DFT results

Sr₂ZrVO₆ (P4/mmm) / HSE06 hybrid DFT / magnetic moment: 0.10 μB/atom
CuInW2O8 (P2) / GW (G0W0 from PBEsol) / calculated VBM–CBM gap: 1.17 eV
Rb₄Cr₂O₅ (Cm) / PBE+U / V/N: 24.5 Å³ per atom
Cs₂BrCl (P4/mmm) / GGA-PBE / formation enthalpy: -1.96 eV/atom
PtS₂ (P3̄m1) / GFN1-xTB (tight binding) / minimum optical phonon frequency ω_min at the Γ point (imaginary modes negative): -182.0 cm-1
HfTaSi4 (F222) / LDA (VWN) / N(E) within ~0.2 eV of E_F: 0.220 states/eV per atom
Tl₃AsSe₂S (Cm) / DFT-LDA (remark: doubtful: the gap is so narrow that the bands may be inverted) / electron band mass: 0.32 mₑ
AlInSb₂ (Ima2) / PBE+D3 / formation enthalpy: -0.14 eV/atom